Calculated properties

Compound; Space group; System; Theory; Remark; Extinction coefficient at 589 nm
Ti₄Co₃IrP₄; P-43m, cubic; on the lattice of Ti4Co3IrAs4; PBEsol; doubtful: two programs disagree under PBEsol; 1.722
W₃MoO₁₂; I4mm, tetragonal; -2.4% uniaxial strain along [100]; GW (G0W0 from r²SCAN); doubtful; 0.061
Li₄CdN₂; C2/m, monoclinic; +2.4% biaxial strain in the (0001) plane; r²SCAN+D4; doubtful; 0.214
Ag₄C₄N₄Te₃S; Pm, monoclinic; -; TASK; doubtful; 0.000